{"formula": "orthorhombic Be1 N1 Na1", "sg": "Cmce, No. 64", "xc": "DFT (r2SCAN)", "V/N [A^3/atom]": 10.8}
{"formula": "La3FeO6", "sg": "Cmc21", "xc": "r2SCAN+U", "ΔHf [eV per atom]": -3.30}
{"formula": "Ti4V2Si3C3", "sg": "C2/c", "xc": "DFT (r2SCAN)", "Fermi-level DOS projected onto Ti 3d orbitals (per eV per Ti atom)": 0.60, "Fermi-level DOS projected onto V 3d orbitals (per eV per V atom)": 0.93, "Fermi-level DOS projected onto Si 3p orbitals (per eV per Si atom)": 0.15, "Fermi-level DOS projected onto C 2p orbitals (per eV per C atom)": 0.052}
{"formula": "monoclinic Am1 Co4 O8", "sg": "C2/m, No. 12", "xc": "r2SCAN+U", "O 2p PDOS per atom integrated over occupied states": 4.9, "occupied O 2p band centre relative to EF [eV]": -3.80}
{"formula": "Ca8Pd5Au", "sg": "I-4", "xc": "DFT (r2SCAN)", "average atomic basin volume of calcium from Bader analysis [Å3]": 15.0, "average atomic basin volume of palladium from Bader analysis [Å3]": 38.1, "average atomic basin volume of gold from Bader analysis [Å3]": 39.2}
{"formula": "CaTa2O6", "sg": "P42/mnm", "xc": "DFT (r2SCAN)", "electron band mass [mₑ]": 1.80}
{"formula": "cubic Ag1 N1 Sr3", "sg": "Pm-3m, No. 221", "xc": "r2SCAN+rVV10", "bare Drude plasma energy [eV]": 3.32, "lowest plasmon energy [eV]": 4.35, "width of the transparency window above the plasmon [eV]": 0.00, "solar absorptance of an opaque sample [%]": 56, "VLT (10 nm film) [%]": 64, "mean imaginary dielectric constant ε₂ due to interband transitions at wavelengths of 800 to 2500 nm": 7.9}
{"formula": "Nd2Al3Ge4", "sg": "Cmce", "xc": "DFT (r2SCAN)", "bare Drude plasma energy [eV]": 3.54, "minimum unscreened plasma energy over polarizations [eV]": 2.09, "lowest plasmon energy [eV]": 15.32, "solar absorptance of an opaque sample [%]": 37, "VLT (10 nm film) [%]": 13, "hyperbolic bandwidth [eV]": 0.00}
{"formula": "tetragonal Au2 Ta1 V2", "sg": "I4/mmm, No. 139", "xc": "DFT (r2SCAN)", "absorptive part of the interband relative permittivity at 3 eV": 18, "absorptive part of the interband relative permittivity at 5 eV": 9.5}
{"formula": "tetragonal Ga4 Ni1 Zn1", "sg": "P4/mcc, No. 124", "xc": "DFT (r2SCAN)", "absorptive part of the interband relative permittivity at 0.5 eV": 90, "absorptive part of the interband relative permittivity at 0.75 eV": 65, "absorptive part of the interband relative permittivity at 1 eV": 42, "absorptive part of the interband relative permittivity at 1.25 eV": 32, "absorptive part of the interband relative permittivity at 1.5 eV": 36, "absorptive part of the interband relative permittivity at 2 eV": 30}
{"formula": "SrCuPS4", "sg": "I-4", "xc": "r2SCAN+rVV10", "magnitude of e²qQ/h at the S site [MHz]": 31.1, "highest-frequency S NQR line [MHz]": 15.6}
{"formula": "Sr3IrGa", "sg": "Pmmn", "xc": "DFT (r2SCAN)", "ε′(633 nm)": -2.9, "imaginary part of the relative permittivity at 633 nm": 9.1}
{"formula": "Ti2PtC", "sg": "R-3m", "xc": "DFT (r2SCAN)", "average net Bader charge per Ti atom [e]": 1.60, "average net Bader charge per Pt atom [e]": -1.22, "average net Bader charge per C atom [e]": -1.98}
{"formula": "orthorhombic Ge3 La1 Ni5", "sg": "Cmcm, No. 63", "xc": "DFT (r2SCAN)", "absorptive part of the interband relative permittivity at 3 eV": 9.7, "absorptive part of the interband relative permittivity at 5 eV": 7.8}
{"formula": "orthorhombic Pt2 Sc1 Ti1", "sg": "Pmma, No. 51", "xc": "DFT (r2SCAN)", "Vzz(Sc) [×10²¹ V/m²]": 2.89, "quadrupole asymmetry parameter for scandium": 0.41, "magnitude of e²qQ/h at the Sc site [MHz]": 15.4, "highest-frequency Sc NQR line [MHz]": 3.24, "Vzz(Ti) [×10²¹ V/m²]": 0.69, "quadrupole asymmetry parameter for titanium": 0.20}
{"formula": "triclinic Al2 P4 S13", "sg": "P-1, No. 2", "xc": "r2SCAN+rVV10 shifted to the HSE06 gap", "energy at which direct absorption first reaches 1 per micrometre [eV]": 3.48, "computed onset energy in excess of the band gap Eg [eV]": 0.08, "energy at which direct absorption first reaches 10 per micrometre [eV]": 3.87, "589 nm absorption coefficient due to k-conserving transitions [per μm]": 0.00, "maximum theoretical PV efficiency for a 0.5-micrometer-thick absorber (direct absorption only) [%]": 1.3}
{"formula": "monoclinic F11 Mn2 Pa1", "sg": "C2/c, No. 15", "xc": "r2SCAN+U", "computed Eg^dir [eV]": 2.35, "computed band gap including spin-orbit coupling [eV]": 2.21}
{"formula": "tetragonal Hf1 N4 Sc4", "sg": "I4/m, No. 87", "xc": "DFT (r2SCAN)", "reflectance trough wavelength [nm]": 440, "reflectance at the dip [%]": 20}
{"formula": "cubic Br6 Fr2 Gd1 Li1", "sg": "Fm-3m, No. 225", "xc": "r2SCAN + spin-orbit coupling", "orbital moment per Gd atom (M ∥ a) [Bohr magnetons]": 0.016}
{"formula": "hexagonal P1 Rb1 Sn1", "sg": "P63mc, No. 186", "xc": "r2SCAN+rVV10 shifted to the HSE06 gap", "long-wavelength refractive index": 2.87, "electronic contribution to the dielectric constant": 8.22, "refractive index at a wavelength of 589 nm": 3.49, "double refraction at long wavelengths": 0.302, "optical birefringence at 589 nm": 0.550, "energy at which direct absorption first reaches 1 per micrometre [eV]": 1.54}
{"formula": "tetragonal Fr2 O7 Ra1 U2", "sg": "I4/mmm, No. 139", "xc": "hybrid DFT (HSE06)", "largest sphere-integrated U moment magnitude [Bohr magnetons]": 0.83}
{"formula": "tetragonal Cr1 Fe2 Ni1", "sg": "I4/mmm, No. 139", "xc": "DFT (r2SCAN)", "plasma energy ħω_p [eV]": 5.01, "root mean square (RMS) electron velocity on the Fermi surface [×10⁵ m/s]": 4.56, "product of electrical resistivity ρ and carrier mean free path λ [×10⁻¹⁶ Ω m²]": 9.72, "ħω_p,min [eV]": 4.95, "ωp,max [eV]": 5.13, "resistivity–mean free path product along the best axis [×10⁻¹⁶ Ω m²]": 9.59}
{"formula": "orthorhombic Au1 Ba1 Ga2 Mg1", "sg": "Imm2, No. 44", "xc": "DFT (r2SCAN)", "ΔHf [eV per atom]": -0.56}
{"formula": "triclinic C24H36N2O6", "sg": "P-1, No. 2", "xc": "hybrid DFT (HSE06)", "computed Eg^dir [eV]": 3.75, "computed band gap including spin-orbit coupling [eV]": 3.75}
{"formula": "tetragonal Cl1 K2 N3", "sg": "P4/mbm, No. 127", "xc": "DFT (r2SCAN)", "formation energy relative to the convex hull [meV atom⁻¹]": 27, "atomization energy per atom [eV per atom]": 3.74, "ρ_calc [g/cm3]": 2.14}
{"formula": "tetragonal Mg4 Sb1 Sn1", "sg": "P4/mmm, No. 123", "xc": "DFT (r2SCAN)", "Fermi-level DOS projected onto Sn 5s orbitals (per eV per Sn atom)": 0.022, "Fermi-level DOS projected onto Sn 5p orbitals (per eV per Sn atom)": 0.088, "Fermi-level DOS projected onto Sb 5s orbitals (per eV per Sb atom)": 0.073, "Fermi-level DOS projected onto Sb 5p orbitals (per eV per Sb atom)": 0.084}
{"formula": "tetragonal Bi4 Sc5 Sn1", "sg": "I4/m, No. 87", "xc": "r2SCAN+rVV10", "bare Drude plasma energy [eV]": 3.06, "lowest plasmon energy [eV]": 15.15, "solar absorptance of an opaque sample [%]": 53, "VLT (10 nm film) [%]": 28, "hyperbolic bandwidth [eV]": 0.00, "mean imaginary dielectric constant ε₂ due to interband transitions at wavelengths of 800 to 2500 nm": 21}
{"formula": "trigonal As1 H1 Sr1 Zn1", "sg": "P3m1, No. 156", "xc": "r2SCAN + spin-orbit coupling", "SOC-induced split-off energy of the valence band [eV]": 0.23, "hole-band spin splitting [meV]": 0.00, "α (VB spin splitting) [eV Å]": 0.20, "spin splitting ΔCB [meV]": 0.00, "spin-splitting parameter α of the conduction band [eV Å]": 0.08}
{"formula": "monoclinic MnSO3·3H2O", "xc": "r2SCAN+U+rVV10 shifted to the HSE06 gap", "refractive index n for 589 nm light polarised nearly normal to the b–c plane": 1.62, "RI at 589 nm (along b)": 1.64, "n(589 nm) at 7° from c": 1.67, "measured": "MnSO3(H2O)3 (gravegliaite, Pnma): refractive index 1.596 (single crystal, at 589 nm, middle principal value)"}
{"formula": "monoclinic Ag1 Ca4 Cu1", "sg": "C2/c, No. 15", "xc": "DFT (r2SCAN)", "bare Drude plasma energy [eV]": 3.15, "minimum unscreened plasma energy over polarizations [eV]": 2.73, "lowest plasmon energy [eV]": 9.70, "negative of the ratio of the real to the imaginary part of the permittivity at 633 nm": 1.7, "solar absorptance of an opaque sample [%]": 27, "VLT (10 nm film) [%]": 55}
{"formula": "Ti2MnPtC", "sg": "P4/mmm", "xc": "DFT (r2SCAN)", "V/N [A^3/atom]": 13.5}
{"formula": "monoclinic Cs2 Cu3 F12 Y1", "sg": "C2/m, No. 12", "xc": "DFT (r2SCAN)", "saturation magnetization [T]": 0.080, "spin polarization P at the Fermi energy [%]": -96}